Simulation summary

[ωB97X-D3(BJ)] the gas-phase silylation MoO2I2 + Si2Cl6 → MoO2(SiCl3)I + SiCl3I: Mo-I distance (reacting bond in the first reactant) = 2.57 Å, Mo-I Mayer bond order (reacting bond in the first reactant) = 1.12, Hirshfeld charge on the Mo in the first reactant = 0.75 e, Si-Si distance (reacting bond in the second reactant) = 2.31 Å, Si-Si Mayer bond order (reacting bond in the second reactant) = 0.90, Hirshfeld charge on the Si at the reaction site in the second reactant = 0.24 e